amorphous 1:4:1 indium-gallium-zinc oxide, O atom (bonded to 1 In and 2 Ga; 2.50 Å from the defect) at interstitial H (charge -1; as H on metal; nearest metals Ga at 1.5 Å, Ga at 2.6 Å, Ga at 2.6 Å, In at 2.9 Å and Zn at 3.2 Å) / DFT-r2SCAN (remark: not checked against measurements; a learned potential made the glass; usually not the lowest form at this charge; includes a lasting rearrangement of the glass; without the cell's charged background, about 0.2 eV higher per unit of positive charge; with the core hole its sign may differ) / initial-state O 1s binding-energy shift (relative to its element's mean in the defect-free film): -0.17 eV / initial-state O 1s binding-energy shift (relative to the same atom without the defect): 0.06 eV
2H-phase MoS₂ (P63/mmc) with 3.12% Ta-for-Mo substitution (dopant concentration 5.8×10²⁰ cm⁻³), neutral dopants periodically arranged in the layered bulk, cell fixed to the undoped r2SCAN+rVV10 one, spin-orbit interaction omitted / HSE06 on r²SCAN+rVV10 geometries (remark: not checked against measurements) / Fermi level below the valence band edge (undoped host with as many holes in rigid bands): 0.343 eV / density of states at the Fermi level (undoped host with as many holes in rigid bands): 2.7e+21 per eV per cm³
clean Mo(110) surface, band of the Si-H stretch of SiH bonded to four Mo (one mode per cell) at the reacting site after the step SiH3* → SiH2* + H* (earlier: SiH4 dissociates at its bond to H), supercell cross-section 1.1 nm² / DFT-PBEsol (remark: not checked against measurements; the product may have lower forms) / infrared intensity (per cell, field normal to the surface): 28 km/mol
alpha-quartz SiO2 [P3221], Ge on Si's site next to interstitial Li, charge -1, atom: Li with 4 O at 1.74 to 2.18 Å, part of the defect / HSE06 ΔSCF on r²SCAN geometries (remark: such values missed their lab check, which had only other elements) / core-level Li 1s binding-energy shift (relative to interstitial Li at charge +1): -4.17 eV